Calculated properties

Task: estimate the r2SCAN result for ZrVSi (space group P6̄2m, no. 189).
Answer: density 5.667 g/cm³, mean distance to the nearest neighbour 2.628 Å, lattice constant a 6.981 Å, lattice constant c 3.546 Å and mean distance from the V site to its 12 nearest neighbours 2.880 Å

Q: What does SevenNet-0 (machine-learned potential) give for Ga₅Al₂As₃Sb₄ (space group R3m, no. 160)?
A: The lowest optical phonon at the zone centre (negative if imaginary) is 24.36 cm⁻¹.

Q: What does PBEsol give for CoNi2AuIn2 (space group P-4m2) (remark: not the ground state)?
A: The net moment is 0.2 μB per atom.

Task: estimate the MACE-MPA-0 (machine-learned potential) result for Al2In4SbPAs4 (space group Cm).
Answer: volume 28 Å³ per atom

Task: estimate the PBEsol result for Cd₂Nb₂O₇ (cadmium niobate) (space group C2/m, no. 12).
Answer: energy of formation -2.2 eV per atom

Task: estimate the MACE-MPA-0 (machine-learned potential) result for Ni₇Mg (space group Fm3̄m, no. 225).
Answer: shear modulus (Hill average) 71.80 GPa, Young's modulus (Hill average) 187.5 GPa, elastic constant C11 210.3 GPa, elastic constant C12 136.2 GPa, elastic constant C44 111.6 GPa and Poisson's ratio (Hill average) 0.306

Q: What does SCAN give for Hf₃ZrS₈ (space group P2/m, no. 10) (remark: doubtful: it includes the strain energy of another functional's geometry)?
A: The energy relative to the R-3m order is 0.111 meV/atom.

Q: What does LDA give for Ti₂SbBi (space group R3̄m, no. 166)?
A: The density of states within about 0.2 eV of the Fermi level is 0.915 states/eV per atom and the mean Fermi velocity is 2.309 10⁵ m/s.

Q: What does PET-OMat-S (machine-learned potential) give for Ag₃TaSSe₃ (space group R3m, no. 160)?
A: The elastic constant C44 is 13.73 GPa, the Poisson's ratio (Hill average) is 0.289, the longitudinal speed of sound in a polycrystal is 2.574 km/s, the transverse speed of sound in a polycrystal is 1.403 km/s and the elastic Debye temperature is 149.6 K.

Task: estimate the r2SCAN+D3(BJ) result for Sn₄S₄SeTe₃ (space group P3m1, no. 156).
Answer: density of states within about 0.4 eV of the Fermi level 0.238 states/eV per atom

Task: estimate the BLYP+D3(BJ) result for C6H6BFO2 (space group P21/c).
Answer: calculated smallest direct gap 3.930 eV

Task: estimate the r2SCAN+rVV10 result for TaZrSTe₃ (space group P3m1, no. 156).
Answer: density of states within about 0.2 eV of the Fermi level 0.613 states/eV per atom, shear modulus (Hill average) 21.94 GPa, Young's modulus (Hill average) 53.72 GPa, elastic constant C11 91.88 GPa, elastic constant C12 20.21 GPa and elastic constant C13 13.74 GPa